Computed values

1. NaTl-type LiCd (Fd-3m), (111) surface, 7.6 Å film: PET-OMat-S (machine-learned potential) E_surf 0.9 J m⁻²
2. Ga₂AlSbAs₂ (100) (I4̄m2, #119), 8.2 Å slab: r2SCAN+D3(BJ) (remark: doubtful: it includes the strain energy of another functional's geometry) E_surf 0.8 J m⁻²
3. beta-gallium(III) nitride (110), 6.4 Å slab: Tersoff (force field) E_surf 2.1 J m⁻²
4. FeCo₂Ni (100) (I4̄m2, #119), 7.0 Å slab: GGA-PBEsol E_surf 2.9 J m⁻²
5. TiNbC₂ (101̄0) (R3̄m, #166), 3.6 Å slab: GGA-PBE (remark: doubtful: it includes the strain energy of another functional's geometry) E_surf 2.8 J m⁻²
6. silver gallium telluride (AgGaTe₂) (I4̄2d, #122), (110) surface, 8.9 Å slab: GGA-PBE (remark: doubtful: it includes the strain energy of another functional's geometry) E_surf 0.2 J m⁻²
7. Hg3ZnSe2Te2 (Cm), (010) surface, 4.4 Å film: r2SCAN+rVV10 (remark: doubtful: it includes the strain energy of another functional's geometry) E_surf 0.3 J m⁻²
8. cubic gallium antimonide (110), 13.2 Å slab: PET-OMat-S+D3(BJ) (machine-learned potential) E_surf 0.7 J m⁻²
9. β-molybdenum monoboride (001), 6.1 Å slab: GGA-PBEsol E_surf 3.8 J m⁻²
10. rutile-type iridium dioxide (110), 16.0 Å slab: LDA (remark: doubtful: it includes the strain energy of another functional's geometry) E_surf 1.9 J m⁻²
11. C14 SrMg₂ (101̄0), 5.6 Å slab: PET-MAD-S 1.6 (machine-learned potential) E_surf 0.6 J m⁻²
12. W4BO (I-4m2), (100) surface, 4.4 Å film: LDA (remark: doubtful: it includes the strain energy of another functional's geometry) E_surf 2.3 J m⁻²
13. L10 NiCu (P4/mmm), (101) surface, 12.0 Å film: MEAM (force field) E_surf 1.3 J m⁻²
14. MnSeO3 (Pnma), (100) surface, 12.0 Å film: GGA-PBEsol (remark: not the ground state) E_surf 0.5 J m⁻²
15. InAlPSb (112̄0) (R3m, #160), 10.8 Å slab: r²SCAN E_surf 0.6 J m⁻²
16. AlBN2 (R3m), (11-20) surface, 7.1 Å film: PET-MAD-S 1.6+D3(BJ) (machine-learned potential) E_surf 1.6 J m⁻²
17. TaMoC₂ (112̄0) (P6̄m2, #187), 4.4 Å slab: SevenNet-l3i5 (machine-learned potential) E_surf 3.0 J m⁻²
18. aluminum nitride (AlN) (F4̄3m, #216), (110) surface, 6.2 Å slab: LDA E_surf 2.6 J m⁻²
19. Ga₃P₂As (010) (Imm2, #44), 11.8 Å slab: RPBE (remark: doubtful: it includes the strain energy of another functional's geometry) E_surf 0.6 J m⁻²
20. silicon dioxide (SiO₂) (C222₁, #20), (110) surface, 8.8 Å slab: r²SCAN E_surf 1.7 J m⁻²; vs lab value: SiO2 (amorphous): mean surface energy = 0.27 J/m² (surface enthalpy)
21. Ca₂WN₂ (010) (C2/m, #12), 7.8 Å slab: RPBE (remark: doubtful: it includes the strain energy of another functional's geometry) E_surf 0.8 J m⁻²
22. GaScO₃ (100) (C2/m, #12), 12.7 Å slab: MACE-MPA-0 (machine-learned potential) E_surf 0.5 J m⁻²
23. ordered Sc₀.₅Al₀.₅N (112̄0) (P3m1, #156), 5.0 Å slab: GGA-PBEsol (remark: doubtful: it includes the strain energy of another functional's geometry) E_surf 1.7 J m⁻²
24. LiSn (110) (P2/m, #10), 10.8 Å slab: SevenNet-l3i5 (machine-learned potential) E_surf 0.3 J m⁻²
25. TaNb2C3 (Immm), (010) surface, 9.0 Å film: r²SCAN (remark: doubtful: it includes the strain energy of another functional's geometry) E_surf 1.6 J m⁻²
26. ordered In₀.₅Ga₀.₅ (110) (Pm3̄m, #221), 12.5 Å slab: PET-OMat-S (machine-learned potential) E_surf 0.3 J m⁻²
27. Zn2SSe (R3m), (11-20) surface, 5.9 Å film: revPBE+D3(BJ) (remark: doubtful: it includes the strain energy of another functional's geometry) E_surf 0.7 J m⁻²
28. MgCd2C3N6 (C2/m), (010) surface, 15.5 Å film: r²SCAN E_surf 0.6 J m⁻²
29. delafossite copper indium oxide (112̄0) (R3̄m, #166), 5.0 Å slab: r²SCAN E_surf 1.1 J m⁻²
30. TiCd (P4/nmm), (100) surface, 8.6 Å film: r²SCAN (remark: doubtful: it includes the strain energy of another functional's geometry) E_surf 1.3 J m⁻²
31. L10 FeNi (P4/mmm), (110) surface, 7.0 Å film: GGA-PBEsol E_surf 2.8 J m⁻²
32. K₃Cl₂Br (001) (Immm, #71), 20.7 Å slab: PBE+D3(BJ) E_surf 0.5 J m⁻²